crystal  space group  case  theory  remark  result
Ti2Sn  P63/mmc, no. 194  Sb on the Sn site, 1/12 substitution  DFT (PBEsol)  doubtful: the average over energy may be far from the value at the Fermi level itself, and can even change the other way  average DOS within approximately ±0.4 eV of the Fermi level 0.935 states/eV per atom
Cr3Ge  Pm-3n, no. 223  Si on the Ge site, 1/8 substitution  vdW-DF-cx  -  average DOS within approximately ±0.4 eV of the Fermi level 0.757 states/eV per atom
In4Al4S7I  P1, no. 1  intermediate pair configuration  DFT (PBEsol)  doubtful: the reference from which the result counts may be unsound  pair association energy (negative favors association) 0.725 eV
MnAlF5  Cmcm, no. 63  Ge on the Al site, 1/6 substitution  hybrid DFT (HSE06)  -  largest single-site spin moment (m_max) 4.666 Bohr magnetons